r²SCAN predicts that the (001) surface plane of Ba1 Pd5 Si2 [Immm] has a surface energy of 0.98 J/m2.
r²SCAN gives the (112) surface plane of Ir1 Si1 Zr1 [Pnma] an electron work function of 4.23 eV.
HSE06 gives Li1 Mo1 O4 Rb1 [P6_3] a calculated band gap of 6.06 eV.
r²SCAN+U predicts that Mn11 O16 Zn1 [C222] has a mass per unit volume of 4.90 g/cm3 and an energy relative to competing phases of 0 meV per atom.
r²SCAN+U gives GeV2O6 [P42/mnm] a splitting (bipolar) of 0.00 eV.
r²SCAN predicts that Ge2 Sc7 Te2 [C2/m] has a mass per unit volume of 4.86 g/cm3, an energy relative to competing phases of 68 meV per atom, a cohesive energy E_c of 4.57 eV atom⁻¹ and a density of states at the Fermi energy of 0.61 per eV per atom.
HSE06 gives F6 Li2 V1 [P4_2/mnm] an average volume per atom of 10.6 Å^3/atom.
r²SCAN gives Ce1 Ge5 Ru1 [I4/mcm] a highest magnetic moment on any atom of 0.83 μ_B, a magnetic polarization J of 0.00 T, a magnitude of the spin polarization at the Fermi level of 0.00 % and an energy by which FM order is favored over the best competing order of -15 meV per magnetic atom.
r²SCAN+rVV10 gives Mg3 S1 Se2 [Cc] a magnetization M of 0.00 Bohr magnetons per atom.
r²SCAN predicts that NaCl-type KI has a ΔE_f of -1.71 eV atom⁻¹. When it is measured, the formation enthalpy is -78.3 kcal/mol (NaCl type, 298 K).
r²SCAN+U+rVV10 predicts that Cu3SiO4 [I-42m] has a ΔE_f of -1.48 eV atom⁻¹.
HSE06 predicts that bridgmanite (MgSiO3) [Pnma] has a calculated direct gap E_g^dir of 8.04 eV. In experiments on MgSiO3 (enstatite, Pbca), the band gap is 8.8 eV (300 K, normal-incidence specular reflectance).
a search for hops corrected in HSE06 (with a learned potential, which alone relaxed some or all structures) gives chalcopyrite MgGeAs2 (ion: Mg, by: vacancy, directions: 1) an E_m(V_Mg) along the lowest-barrier path (HSE06) of 0.72 eV.
r²SCAN predicts that Hf2 S3 [C2/m] has a mass per unit volume of 7.61 g/cm3, an energy relative to competing phases of 5 meV per atom, a cohesive energy E_c of 6.08 eV atom⁻¹ and a density of states at the Fermi energy of 0.40 per eV per atom.
r²SCAN+DMFT at 600 K with J = 0.5 eV and a fixed double counting predicts that Heusler Co2MnSn (j: 0.5, double counting: fixed, bands: r2scan, kelvin: 600) has a magnetic-ion share of the DMFT DOS at the gap edge where that share is smaller (0 if gapless or if a wide band sets the gap) of 0.00 %.
HSE06 predicts that Ba1 O4 [C2/c] has a calculated band gap of 0.22 eV.
HSE06 predicts that Cd1 O3 Zn2 [Imm2] has a calculated direct gap E_g^dir of 1.71 eV.
HSE06 predicts that Au1 S2 Y1 [R-3m] has a ΔE_f of -1.49 eV atom⁻¹.
G0W0@HSE06 with spin-orbit coupling gives Y2PbTe [R-3m] (start: HSE06) an energy margin of the topological classification (G0W0) of 0.14 eV and a signed inversion gap at the G0W0 level (negative when bands are inverted) of -0.14 eV.
r²SCAN gives Fe4 Pt1 [I4/m] an average volume per atom of 12.6 Å^3/atom.
r²SCAN predicts that Li3 Pa1 S4 [P2/c] has a high-frequency dielectric constant ε_∞ (r2SCAN) of 5.79.
r²SCAN+DMFT at 600 K with a fixed double counting, paramagnetic gives Al9 Co2 Sc3 [Immm] (double counting: fixed, bands: r2scan, kelvin: 600) a DMFT-calculated electronic gap of the paramagnet of 0.0 eV, a ratio of the DMFT effective mass to the band mass of 1.16, a DMFT-calculated electronic heat capacity coefficient per f.u. of 11.3 mJ/(mol K²), a local magnetic moment at long times in dynamical mean-field theory of 0.10 μ_B and an equal-time local moment from DMFT of 1.336 μ_B.
HSE06 predicts that Be1 F6 Li4 [P-1] has a calculated direct gap E_g^dir of 10.06 eV.
r²SCAN+rVV10 predicts that MgTe [F-43m] has a mass per unit volume of 3.78 g/cm3 and a cohesive energy E_c of 3.19 eV atom⁻¹. Experimentally, MgTe (phase not stated) has a density of 3.86 g/cm³ and a cohesive energy of 2.86 eV per atom (heats of formation).